Relaxed structures from a DFT study of interstitial O at the threading mixed (a+c) dislocation in GaN (P63mc)

They can include metastable forms and reference structures, such as a clean host or a free molecule. Learned potentials proposed many of the starting structures, and made any amorphous part.

The defect in the dipole's cell (Ga336N336O), relaxed in r2SCAN:
673
Lattice="19.2073 -19.3712 2.4399 18.9034 19.3712 -3.2153 0 0 10.3674" pbc="T T T"
N 16.96 11.995 -1.867
N 21.709 9.218 -1.783
N 20.174 11.986 -1.76
N 23.34 11.995 -1.799
N 15.495 14.832 -1.807
N 18.739 14.766 -1.655
Ga 13.678 10.17 -1.551
N 21.931 14.761 -1.637
Ga 28.034 7.464 -1.51
Ga 26.452 10.162 -1.381
N 20.648 17.531 -1.426
N 17.475 17.561 -1.426
Ga 16.896 10.12 -1.277
Ga 15.347 12.942 -1.315
Ga 24.905 7.43 -1.212
Ga 20.116 10.134 -1.152
Ga 23.3 10.159 -1.187
Ga 24.944 12.912 -1.191
Ga 26.58 4.732 -1.144
Ga 18.542 7.354 -1.145
Ga 21.751 7.392 -1.093
Ga 18.581 12.898 -1.127
Ga 21.781 12.906 -1.092
Ga 23.486 4.654 -0.95
Ga 17.17 15.694 -0.991
Ga 20.318 4.618 -0.92
Ga 20.372 15.67 -0.935
Ga 28.342 2.12 -0.804
Ga 25.363 1.916 -0.705
Ga 19.106 18.452 -0.705
Ga 35.467 0.986 -0.621
Ga 19.118 1.826 -0.629
Ga 22.256 1.87 -0.64
Ga 30.3 -0.44 -0.498
N 32.607 4.789 -0.38
Ga 24.201 -0.89 -0.332
Ga 27.334 -0.802 -0.349
Ga 32.557 1.181 -0.346
N 30.917 2.059 -0.308
N 7.095 4.648 -0.28
Ga 12.849 0.534 -0.129
Ga 34.203 3.798 -0.105
N 10.362 4.582 -0.113
N 8.869 7.406 -0.064
Ga 26.207 -3.63 0.016
Ga 9.89 0.839 0.029
Ga 6.75 0.911 0.039
N 31.314 -4.39 0.133
Ga 3.601 0.919 0.055
N 10.527 10.221 0.098
Ga 29.489 -3.532 0.238
N 12.121 7.334 0.219
Ga 16.792 -3.801 0.311
Ga 5.462 3.7 0.264
Ga 8.665 3.667 0.331
N 29.519 4.834 0.267
Ga 31.114 3.847 0.445
N 13.72 4.415 0.403
N 27.988 7.472 0.431
N 13.723 10.19 0.422
Ga 7.22 6.476 0.453
Ga 11.932 3.577 0.557
Ga 10.433 6.42 0.639
N 15.326 7.292 0.589
N 26.407 10.182 0.564
Ga 31.274 -6.286 0.732
N 12.203 -4.773 0.718
N 24.884 7.423 0.732
N 16.917 10.129 0.689
N 15.38 12.972 0.654
Ga 15.399 -6.588 0.825
N 26.566 4.699 0.796
N 18.559 7.337 0.818
N 20.114 10.139 0.805
N 23.277 10.17 0.763
N 18.577 12.921 0.833
N 24.898 12.945 0.758
N 10.642 -7.435 0.874
N 17.116 4.511 0.922
Ga 29.62 6.594 0.9
N 21.752 7.38 0.86
Ga 12.083 9.215 0.866
N 21.753 12.93 0.862
N 33.498 -1.691 1.013
N 20.345 4.587 1.04
N 23.5 4.628 1
Ga 13.673 6.296 1.017
N 17.142 15.729 0.971
N 20.332 15.705 1.022
N 28.515 2.023 1.12
Ga 28.021 9.271 1.055
Ga 13.698 12.062 1.075
N 7.552 -7.389 1.226
Ga 13.845 -4.067 1.178
N 25.426 1.878 1.246
Ga 15.277 9.181 1.188
N 19.052 18.496 1.25
Ga 12.276 -6.586 1.325
N 9.227 -4.668 1.26
Ga 33.149 -3.555 1.257
N 35.498 1.008 1.335
N 16 1.641 1.348
N 19.148 1.784 1.329
N 22.296 1.838 1.316
Ga 26.499 6.54 1.299
Ga 24.879 9.252 1.332
N 30.335 -0.502 1.404
Ga 28.184 3.862 1.398
Ga 16.947 6.405 1.4
Ga 18.51 9.203 1.401
Ga 21.716 9.228 1.448
Ga 16.939 11.984 1.351
Ga 23.344 11.992 1.435
Ga 15.464 14.799 1.406
Ga 10.69 -9.238 1.489
N 6.165 -4.61 1.49
Ga 20.183 6.455 1.542
Ga 23.365 6.485 1.509
Ga 20.162 11.979 1.467
N 11.204 -1.989 1.558
N 24.232 -0.924 1.622
N 27.363 -0.845 1.597
N 32.534 1.159 1.558
Ga 15.593 3.514 1.58
Ga 18.713 14.747 1.567
Ga 21.911 14.746 1.593
N 8.065 -1.852 1.68
N 14.763 -1.366 1.7
N 17.898 -1.058 1.718
N 21.073 -0.965 1.655
Ga 18.796 3.656 1.739
Ga 25.116 3.741 1.664
Ga 9.166 -6.507 1.772
Ga 10.832 -3.827 1.843
N 4.908 -1.835 1.759
Ga 35.161 -0.852 1.75
N 12.831 0.566 1.8
Ga 30.429 1.558 1.836
Ga 21.978 3.703 1.76
N 34.189 3.844 1.822
Ga 17.44 17.541 1.79
Ga 20.613 17.514 1.8
N 23.03 -3.712 1.939
N 19.872 -3.751 2.015
N 26.238 -3.67 1.976
Ga 32.127 -0.638 1.97
N 3.629 0.941 2.009
N 6.775 0.939 1.994
N 9.905 0.882 1.981
Ga 23.926 0.951 2.034
Ga 27.096 1.047 1.962
N 23.092 -14.717 2.125
Ga 7.771 -3.712 2.129
Ga 17.656 0.829 2.099
Ga 20.781 0.91 2.071
N 19.931 -14.712 2.196
N 21.626 -6.486 2.185
N 24.82 -6.454 2.167
N 16.77 -3.884 2.248
N 29.504 -3.52 2.179
Ga 14.651 0.575 2.246
Ga 34.043 1.995 2.213
N 5.488 3.724 2.223
N 21.645 -11.973 2.27
N 24.84 -11.96 2.252
N 23.277 -9.219 2.259
N 26.495 -9.186 2.318
N 28.063 -6.381 2.319
Ga 4.639 -3.694 2.252
Ga 29.053 -1.615 2.328
N 8.697 3.702 2.294
N 16.82 -14.647 2.391
N 18.489 -11.961 2.431
N 20.101 -9.243 2.357
N 18.475 -6.539 2.368
Ga 19.549 -1.886 2.433
Ga 22.708 -1.841 2.375
Ga 25.873 -1.786 2.365
Ga 12.881 -1.407 2.402
Ga 9.712 -1.005 2.382
Ga 6.532 -0.932 2.45
N 31.055 3.675 2.372
N 7.243 6.495 2.414
Ga 19.671 -18.45 2.535
Ga 16.389 -2.039 2.528
Ga 3.364 -0.924 2.491
N 11.967 3.6 2.516
N 16.94 -9.257 2.614
N 10.469 6.437 2.606
Ga 21.502 -15.677 2.729
N 15.336 -11.937 2.743
N 31.346 -6.28 2.71
Ga 21.49 -4.622 2.685
Ga 24.667 -4.579 2.661
Ga 11.569 1.7 2.713
Ga 8.398 1.82 2.725
Ga 2.09 1.851 2.742
Ga 5.237 1.854 2.714
Ga 18.372 -15.662 2.848
Ga 23.241 -7.366 2.841
N 15.34 -6.562 2.764
Ga 27.929 -4.472 2.783
Ga 32.63 4.615 2.788
N 29.563 6.49 2.838
N 12.119 9.209 2.839
Ga 20.076 -12.91 2.943
Ga 23.236 -12.9 2.853
Ga 21.704 -10.147 2.937
Ga 24.882 -10.116 2.91
Ga 20.091 -7.408 2.947
Ga 26.448 -7.314 2.896
Ga 18.387 -4.686 2.853
Ga 7.114 4.62 2.942
Ga 28.089 -10.103 3.035
N 13.788 -9.242 3.002
N 13.727 -3.781 2.996
N 13.734 6.306 2.995
N 27.976 9.223 2.996
N 13.719 12.079 3.049
Ga 18.557 -10.157 3.115
Ga 29.678 -7.259 3.138
Ga 10.367 4.537 3.1
Ga 16.946 -12.873 3.173
N 12.203 -11.898 3.189
Ga 16.968 -7.443 3.23
N 33.131 -3.53 3.217
N 26.445 6.49 3.242
Ga 8.857 7.388 3.153
N 15.307 9.181 3.16
N 12.215 -6.53 3.265
Ga 15.317 -4.725 3.322
N 28.107 3.764 3.34
N 24.852 9.232 3.278
Ga 10.491 10.206 3.31
N 16.956 12.005 3.319
Ga 15.413 -10.151 3.441
N 10.637 -9.209 3.431
Ga 31.378 -4.418 3.37
N 16.974 6.386 3.366
Ga 12.082 7.307 3.429
N 18.523 9.202 3.362
N 21.709 9.219 3.402
N 20.172 11.99 3.424
N 23.34 11.995 3.385
N 15.484 14.858 3.38
N 15.532 3.524 3.519
Ga 29.776 4.666 3.499
N 20.174 6.432 3.499
N 23.333 6.452 3.459
N 18.732 14.778 3.53
N 21.928 14.764 3.547
Ga 13.821 -12.825 3.593
N 25.061 3.688 3.611
Ga 13.755 4.423 3.638
Ga 13.679 10.173 3.632
Ga 13.84 -7.45 3.662
N 9.106 -6.466 3.715
N 35.108 -0.813 3.713
N 18.757 3.625 3.697
N 21.934 3.661 3.714
Ga 28.061 7.418 3.666
N 10.736 -3.742 3.779
N 30.255 1.334 3.849
Ga 15.294 7.297 3.8
Ga 26.461 10.148 3.803
N 20.637 17.54 3.758
N 17.452 17.591 3.755
Ga 12.267 -10.115 3.858
N 32.066 -0.599 3.906
N 27.044 0.975 3.92
Ga 16.895 10.125 3.907
Ga 15.342 12.954 3.87
Ga 12.35 -4.732 3.963
N 17.61 0.788 4.048
N 20.733 0.86 4.024
N 23.876 0.897 3.988
Ga 26.619 4.72 4.035
Ga 18.544 7.355 4.038
Ga 24.916 7.423 3.97
Ga 20.117 10.137 4.031
Ga 23.304 10.158 3.997
Ga 24.946 12.908 3.993
Ga 10.71 -7.422 4.119
N 7.704 -3.661 4.075
N 33.884 2.097 4.142
Ga 17.075 4.56 4.136
Ga 21.755 7.391 4.09
Ga 18.579 12.905 4.057
Ga 21.781 12.907 4.092
N 4.585 -3.653 4.204
N 14.613 0.547 4.178
Ga 23.502 4.652 4.232
Ga 17.165 15.712 4.193
Ga 20.37 15.675 4.249
N 22.656 -1.892 4.33
N 25.819 -1.846 4.321
N 28.966 -1.739 4.302
Ga 33.479 -1.723 4.251
N 12.825 -1.329 4.338
N 9.651 -0.952 4.341
Ga 28.575 2.079 4.31
Ga 20.325 4.618 4.264
N 19.498 -1.941 4.388
N 3.306 -0.881 4.445
N 6.47 -0.884 4.406
Ga 32.155 1.325 4.44
N 19.698 -18.427 4.49
Ga 7.579 -7.391 4.469
Ga 9.257 -4.696 4.504
N 16.386 -2.118 4.479
Ga 22.278 1.87 4.542
Ga 25.429 1.92 4.465
Ga 19.097 18.458 4.484
N 21.441 -4.663 4.637
N 24.639 -4.615 4.62
Ga 35.356 0.975 4.599
Ga 15.979 1.713 4.571
Ga 19.126 1.826 4.555
N 21.52 -15.656 4.683
Ga 6.158 -4.626 4.727
Ga 30.294 -0.481 4.66
N 11.504 1.786 4.671
N 2.017 1.892 4.695
N 5.183 1.894 4.668
N 8.354 1.869 4.681
N 18.378 -15.639 4.799
N 23.246 -12.884 4.808
N 23.222 -7.382 4.795
N 18.311 -4.744 4.798
N 27.919 -4.535 4.754
Ga 11.151 -2.077 4.792
Ga 24.206 -0.885 4.85
Ga 27.342 -0.799 4.82
N 32.548 4.749 4.765
N 20.07 -12.895 4.893
N 21.69 -10.145 4.888
N 24.889 -10.114 4.868
N 20.047 -7.428 4.894
N 26.452 -7.332 4.86
Ga 8.032 -1.886 4.907
Ga 14.733 -1.287 4.938
Ga 17.878 -0.998 4.94
Ga 21.049 -0.926 4.882
N 7.092 4.647 4.904
N 28.115 -10.103 5.001
Ga 4.876 -1.856 4.987
N 16.923 -12.857 5.114
N 18.524 -10.158 5.06
N 29.718 -7.275 5.113
Ga 12.849 0.535 5.055
Ga 34.176 3.822 5.051
N 10.361 4.581 5.071
N 8.868 7.405 5.12
N 16.9 -7.476 5.172
Ga 19.858 -3.712 5.248
Ga 23.006 -3.676 5.166
Ga 26.207 -3.626 5.197
Ga 9.888 0.84 5.213
Ga 3.585 0.92 5.24
Ga 6.744 0.912 5.223
Ga 18.18 -17.503 5.262
N 15.201 -4.819 5.259
N 31.316 -4.376 5.316
N 10.527 10.219 5.282
Ga 19.98 -14.747 5.432
Ga 23.126 -14.744 5.355
N 15.357 -10.174 5.383
Ga 21.623 -6.46 5.417
Ga 24.801 -6.426 5.393
Ga 29.476 -3.532 5.408
Ga 5.458 3.7 5.449
N 12.121 7.334 5.403
N 13.765 -12.88 5.526
Ga 21.672 -11.984 5.504
Ga 24.849 -11.969 5.478
Ga 23.281 -9.209 5.489
Ga 26.479 -9.182 5.54
Ga 28.023 -6.365 5.537
Ga 16.789 -3.804 5.495
Ga 8.663 3.667 5.514
N 29.692 4.654 5.484
Ga 16.882 -14.697 5.629
Ga 20.123 -9.236 5.594
N 13.765 -7.489 5.603
Ga 18.493 -6.514 5.608
N 13.72 4.414 5.587
Ga 7.218 6.475 5.637
N 28.016 7.418 5.604
N 13.724 10.189 5.605
Ga 18.534 -11.982 5.67
Ga 11.931 3.577 5.741
N 26.421 10.162 5.747
N 12.205 -10.156 5.797
Ga 10.432 6.419 5.823
N 15.327 7.292 5.772
N 15.376 12.979 5.837
Ga 16.981 -9.276 5.855
Ga 31.274 -6.281 5.912
N 12.201 -4.781 5.901
Ga 31.314 3.762 5.91
N 24.898 7.412 5.917
N 16.917 10.131 5.872
N 23.283 10.164 5.947
N 24.903 12.936 5.941
Ga 15.394 -11.995 5.986
Ga 15.396 -6.596 6.01
N 26.601 4.682 5.977
Ga 29.649 6.506 6.032
N 18.561 7.337 6.001
N 21.757 7.377 6.044
Ga 12.083 9.213 6.05
N 20.116 10.138 5.988
N 18.577 12.919 6.016
N 21.756 12.927 6.045
N 10.644 -7.45 6.059
N 17.119 4.51 6.106
Ga 13.842 -9.284 6.245
N 33.488 -1.631 6.229
N 20.351 4.586 6.224
N 23.514 4.625 6.183
Ga 13.673 6.295 6.2
Ga 28.035 9.234 6.228
N 17.144 15.729 6.151
N 20.334 15.702 6.205
N 31.979 1.881 6.348
N 28.584 1.967 6.285
Ga 13.7 12.059 6.26
Ga 12.281 -11.959 6.432
N 7.554 -7.398 6.412
N 9.227 -4.674 6.444
Ga 13.843 -4.076 6.362
Ga 33.122 -3.551 6.429
N 25.447 1.877 6.421
Ga 15.278 9.18 6.372
N 19.062 18.493 6.437
Ga 12.276 -6.595 6.509
N 16.002 1.641 6.531
N 19.152 1.784 6.513
N 22.305 1.838 6.497
Ga 28.209 3.814 6.537
Ga 26.514 6.524 6.482
Ga 24.885 9.243 6.514
Ga 16.938 11.986 6.534
N 30.32 -0.521 6.621
N 35.305 1.053 6.556
Ga 16.949 6.405 6.584
Ga 18.511 9.203 6.584
Ga 21.719 9.226 6.631
Ga 23.347 11.988 6.618
Ga 15.463 14.806 6.591
Ga 10.698 -9.257 6.673
N 6.164 -4.613 6.675
N 11.204 -1.991 6.742
Ga 20.186 6.455 6.725
Ga 23.371 6.482 6.69
Ga 20.163 11.977 6.65
N 21.075 -0.964 6.839
N 24.236 -0.923 6.806
N 27.368 -0.857 6.776
Ga 15.595 3.514 6.763
Ga 25.13 3.738 6.843
Ga 18.715 14.743 6.751
Ga 21.913 14.743 6.776
N 8.064 -1.854 6.864
N 4.904 -1.834 6.943
N 14.764 -1.365 6.884
N 17.899 -1.058 6.901
Ga 18.799 3.656 6.921
Ga 21.985 3.703 6.941
Ga 9.168 -6.514 6.955
Ga 10.832 -3.83 7.026
Ga 35.157 -0.834 6.971
N 12.83 0.565 6.984
N 34.115 3.925 7.011
Ga 17.455 17.527 6.986
Ga 20.621 17.508 6.986
N 23.031 -3.711 7.122
Ga 32.068 -0.757 7.143
Ga 27.081 1.029 7.13
Ga 30.236 1.383 7.148
N 18.067 -17.457 7.22
N 19.872 -3.751 7.199
N 26.237 -3.672 7.159
N 3.604 0.944 7.194
N 6.766 0.939 7.177
N 9.902 0.881 7.164
Ga 23.931 0.952 7.213
N 23.085 -14.719 7.31
Ga 7.772 -3.714 7.313
Ga 17.658 0.83 7.282
Ga 20.785 0.911 7.253
Ga 33.778 2.079 7.316
N 19.919 -14.716 7.381
N 24.838 -11.961 7.436
N 23.276 -9.22 7.443
N 21.625 -6.486 7.369
N 24.819 -6.456 7.351
N 16.769 -3.885 7.432
Ga 4.639 -3.695 7.436
N 29.494 -3.532 7.35
Ga 14.65 0.575 7.429
N 5.48 3.723 7.406
N 21.641 -11.975 7.455
N 20.099 -9.244 7.541
N 26.494 -9.188 7.502
N 28.062 -6.387 7.503
Ga 29.008 -1.665 7.542
N 8.694 3.701 7.477
N 16.81 -14.645 7.573
N 18.486 -11.963 7.614
N 18.473 -6.54 7.551
Ga 19.55 -1.885 7.617
Ga 22.709 -1.84 7.56
Ga 25.869 -1.791 7.552
Ga 12.882 -1.409 7.585
Ga 9.712 -1.006 7.565
Ga 6.53 -0.932 7.633
N 7.241 6.494 7.597
Ga 19.63 -18.449 7.722
Ga 16.389 -2.039 7.711
Ga 3.359 -0.923 7.676
N 11.965 3.599 7.699
N 16.936 -9.261 7.797
Ga 24.666 -4.581 7.845
O 31.057 4.037 7.789
N 10.468 6.436 7.789
Ga 21.493 -15.678 7.913
N 15.331 -11.947 7.928
N 15.337 -6.565 7.948
N 31.346 -6.284 7.89
Ga 21.49 -4.621 7.868
Ga 11.568 1.699 7.896
Ga 8.394 1.819 7.908
Ga 2.059 1.853 7.922
Ga 5.226 1.853 7.896
Ga 18.354 -15.667 8.029
Ga 23.234 -12.901 8.038
Ga 23.24 -7.367 8.024
Ga 18.387 -4.686 8.036
Ga 27.924 -4.484 7.97
N 29.533 6.567 7.976
N 12.118 9.206 8.022
Ga 20.072 -12.912 8.127
Ga 21.702 -10.148 8.121
Ga 24.881 -10.118 8.094
Ga 20.09 -7.408 8.131
Ga 26.445 -7.317 8.08
Ga 7.11 4.619 8.125
Ga 32.724 4.811 8.093
Ga 28.088 -10.104 8.219
N 13.782 -9.25 8.185
N 13.725 -3.784 8.178
N 13.733 6.305 8.178
N 27.967 9.247 8.171
N 13.719 12.073 8.233
Ga 18.555 -10.158 8.298
Ga 29.678 -7.263 8.323
Ga 10.365 4.536 8.283
Ga 8.856 7.387 8.337
N 15.306 9.179 8.344
Ga 16.945 -12.873 8.36
N 12.201 -11.913 8.368
Ga 16.966 -7.444 8.412
N 12.212 -6.535 8.449
N 33.116 -3.51 8.39
N 26.44 6.499 8.428
Ga 15.315 -4.726 8.506
N 28.059 3.761 8.479
N 16.972 6.385 8.55
N 18.524 9.199 8.545
N 24.849 9.236 8.461
Ga 10.49 10.204 8.494
Ga 15.408 -10.155 8.62
N 10.639 -9.22 8.613
Ga 31.386 -4.438 8.568
N 23.328 6.453 8.641
Ga 12.08 7.306 8.612
Ga 13.814 -12.851 8.738
N 15.529 3.524 8.701
Ga 29.584 4.838 8.737
N 20.172 6.432 8.682
Ga 13.837 -7.456 8.845
N 25.039 3.684 8.792
Ga 13.753 4.422 8.821
N 9.107 -6.472 8.898
N 35.133 -0.814 8.913
N 18.751 3.625 8.879
N 21.923 3.659 8.895
Ga 12.264 -10.131 9.042
N 10.736 -3.745 8.961
N 32.109 -0.48 9.02
Ga 15.292 7.296 8.983
Ga 12.349 -4.736 9.147
N 26.938 0.945 9.08
N 30.009 1.391 9.085
N 17.604 0.788 9.23
N 20.718 0.858 9.205
N 23.836 0.887 9.165
Ga 10.709 -7.431 9.302
N 7.705 -3.664 9.258
N 33.997 2.097 9.255
Ga 17.071 4.56 9.319
N 4.588 -3.658 9.387
Ga 33.482 -1.709 9.441
N 14.611 0.547 9.362
N 22.652 -1.897 9.513
N 25.817 -1.855 9.506
N 28.977 -1.723 9.486
N 12.825 -1.331 9.521
N 9.652 -0.953 9.525
Ga 7.585 -7.404 9.65
N 19.496 -1.941 9.571
N 3.312 -0.883 9.63
N 6.473 -0.885 9.589
N 19.63 -18.414 9.676
Ga 9.258 -4.701 9.687
N 16.386 -2.116 9.661
N 21.44 -4.664 9.82
N 24.639 -4.619 9.804
Ga 15.976 1.714 9.754
N 5.193 1.895 9.85
N 21.503 -15.655 9.866
Ga 6.161 -4.632 9.909
N 27.924 -4.531 9.941
N 11.505 1.786 9.854
N 2.042 1.894 9.873
N 8.358 1.869 9.864
N 18.341 -15.63 9.978
N 23.242 -12.886 9.992
N 23.222 -7.384 9.979
N 26.453 -7.332 10.044
N 18.313 -4.74 9.981
Ga 11.152 -2.079 9.975
N 20.064 -12.896 10.076
N 21.69 -10.147 10.071
N 24.888 -10.115 10.052
N 20.048 -7.427 10.078
Ga 8.034 -1.889 10.09
Ga 14.734 -1.286 10.121
Ga 17.877 -0.997 10.123
Ga 21.047 -0.926 10.065
N 18.524 -10.155 10.243
N 28.114 -10.105 10.184
Ga 4.881 -1.86 10.171
N 16.916 -12.845 10.302
N 29.718 -7.279 10.296
Ga 23.005 -3.678 10.35
Ga 18.096 -17.487 10.439
N 16.904 -7.465 10.354
N 15.201 -4.812 10.443
Ga 19.859 -3.711 10.431
Ga 23.118 -14.746 10.539
Ga 19.962 -14.748 10.615
N 15.364 -10.14 10.561
Ga 21.625 -6.46 10.601
Ga 24.801 -6.428 10.578
N 13.761 -12.783 10.685
Ga 21.669 -11.986 10.687
Ga 24.847 -11.971 10.661
Ga 23.281 -9.211 10.673
Ga 26.479 -9.182 10.724
Ga 28.025 -6.364 10.722
Ga 16.862 -14.687 10.819
Ga 20.125 -9.235 10.777
N 13.766 -7.476 10.785
Ga 18.497 -6.508 10.792
Ga 18.534 -11.978 10.855
N 12.2 -10.124 10.982
Ga 16.99 -9.26 11.039
Ga 15.406 -11.945 11.167
Ga 13.844 -9.266 11.429
Ga 12.262 -11.915 11.617
N 18.137 -17.442 12.381
